Calculated properties

- O vacancy with added H and OH near the interface of SiO2 on Si(001) (model 3), a-SiO2 side of interface 1, d = 1.8 Å: HSE (remark: one site in one model; its depth differs with its charge) integrated spin density in charge state 0 0.00 μB
- F_O in amorphous Ga-Zn oxide (Ga:Zn = 5:1), at an O site with original Ga–O bond lengths of 1.83, 1.86 and 1.93 Å: DD-PBE0 (remark: a learned potential made the glass; not checked against measurements; one site in one model) Fermi level, counted upwards from the conduction band minimum, at which the ion takes two electrons and parts into a neutral O vacancy and a distant ion (charge +1) -0.58 eV
- Cl/NH-terminated β-Si3N4(0001) (6.0 Cl/nm², 6.0 NH/nm²), etch step (*N)2(*NH)SiCl + HCl(g) + H2O(g) → (*N)2SiCl2···*NH2 + H2O(g) (HCl adding across the Si-N back bond (to *NH), with H2O as the proton's relay), cell area 1.50 nm²: transition-state theory on HSE06-D3(BJ)//r²SCAN+rVV10 with a CCSD(T) cluster correction (remark: r2SCAN+rVV10 missed its lab check on barriers; a higher saddle may lie on the way; a lower path may exist; the products lie above the transition state) log10 of the rate constant in s⁻¹ for reaction from the adsorbed state at 25 °C -29.8, log10 of the rate constant in s⁻¹ for reaction from the adsorbed state at 250 °C -13.4, log10 of the rate constant in s⁻¹ for reaction from the adsorbed state at 600 °C -4.9
- clean (001) surface of tetragonal, β-Mo2N-structured W2N, ordered monolayer of the thiol C18H38S (R-SH → RS* + ½ H2, R = octadecyl): BEEF-vdW on rev-vdW-DF2 geometries (remark: not checked against measurements; the uncoated surface has a lower, rebuilt form; a small difference, which magnifies errors) differential reaction energy per molecule from 3.64 to 5.46 molecules/nm² (negative = favorable) -2.5 eV
- α-quartz SiO2 (P3221), Ga on Si's site next to interstitial Li, charge +1, spin 1/2, about C1 symmetry, nucleus: Ga with 4 O at 1.74 to 1.93 Å and 1 Li at 2.63 Å, part of the defect, 1.93 Å from the atom with the most spin: r²SCAN on HSE06 geometries (remark: HSE06, which gave the structure, may spread the hole too far) ⁶⁹Ga quadrupolar coupling constant C_Q -40.7 MHz, local spin population from Voronoi analysis -0.007 electrons
- Al diffusion along the coincidence interface between Rh (111) and the (0001) face of β-Si3N4, domain-matched at 25:3 surface unit cells, 30° twist, Si3N4 carrying strains of 2% and 2%: r²SCAN (remark: this method missed its lab check; an idealized interface) Al_Rh–V_Rh pair migration barrier along [-101] 1.89 eV, Al_Rh–V_Rh pair migration barrier along [1-21] 1.89 eV, E_m^[-101] (Al interstitial/interstitialcy) 2.17 eV, E_m^[1-21] (Al interstitial/interstitialcy) 2.17 eV
- bare anatase TiO2(101), ordered monolayer of the phosphonic acid C6H6F9O3P (R-PO(OH)2 → RPO3H* + H*, R = 1H,1H,2H,2H-perfluorohexyl, H* on a surface anion), 2.07 molecules per nm², 2 per cell: BEEF-vdW on rev-vdW-DF2 geometries (remark: this kind of calculation missed its lab check; such changes were mostly too negative) coating-induced work function change Δφ from the vacuum level shift under flat-band conditions -0.10 eV
- porous OSG (SiCOH) with CH3/Si = 2/3 (Si27C18O45H54 cell), reaction Si-CH3 + H2S → Si-SH + CH4 of one molecule with one Si-CH3 bond, single site chosen for a low-energy transition state: bond length 1.84 Å, Si under attack with 3 O and 1 C neighbors, departing C with 3 H and 1 Si neighbors and angles to the bond of 111°, 111° and 111°: transition-state theory on r²SCAN+rVV10 (remark: not checked against measurements; the glass is a bond-switching model; no tunnelling or back reaction) log10 of the attempt frequency in s⁻¹ at 900 °C, including the zero-point energy factor 11.5
- the gas-phase oxidative addition Ir(EtCp)(CO) + SiH2Cl2 → IrH(SiHCl2)(EtCp)(CO): r²SCAN-D4//ωB97X-D3(BJ) (remark: the same calculation in ωB97M-V missed its lab check on activation energies; part of the path wasn't followed, so the barrier may be higher; a lower saddle may exist; strong spin-orbit coupling is left out) activation enthalpy ΔH‡ at 298 K relative to the separated reactants, triplet path -29.2 kJ/mol
- RhCl(PF3)2* + H* → Rh(PF3)2* + HCl* on Rh(111) (5.1 H/nm² precoverage), supercell area of 1.57 nm²: rev-vdW-DF2 (remark: the barrier may be too low, as DFT didn't follow the whole path; DFT didn't follow the whole path) d_TS(Rh-Cl), breaking bond 5.62 Å, Cl-H bond length in the transition state (forming bond) 1.33 Å, imaginary frequency of the transition state (magnitude, rigid slab) 23 cm⁻¹, transition-state net Bader charge of the adsorbate -0.05 e, ΔZPE‡ (forward) -0.01 eV
- trigonal Ni2Al3 (P-3m1), silver diffusion via vacancies, on the Ni sublattice, in a pair with one Ni vacancy: optB86b-vdW on r²SCAN geometries (remark: not checked against measurements; the whole cell distorts, so it may depend on the cell's size; an upper bound; activation energies built on it missed their lab check) migration energy along [001] 2.63 eV, upper-bound activation energy for migration in three dimensions 2.75 eV, peak energy of the highest impurity–vacancy exchange step, measured from the most strongly bound impurity–vacancy pair 2.08 eV
- aqueous oxidation of the Si-Si bond of Si(NH2)3-SiH3 (a cluster model of silicon-rich nitride) by peracetic acid, 3 additional explicit water molecules, 1 M etchant, stepwise oxidation: ωB97M-V/C-PCM//B3LYP-D4 (remark: this method missed its lab check) ΔG_RC relative to isolated reactants (T = 25 °C) 32.1 kJ/mol, relative Gibbs energy of TS1 (Si-O formation, 25 °C, separated reactants taken as zero) 46.2 kJ/mol, ΔG of the adduct intermediate with respect to the separate reactants at 25 °C -8.5 kJ/mol, ΔG_TS2 relative to the separated reactants, 2 Si-O bond formations with Si-Si and O-O scission, 25 °C 13.4 kJ/mol, Gibbs free energy of the product complex relative to the separated reactants at 25 °C -588.3 kJ/mol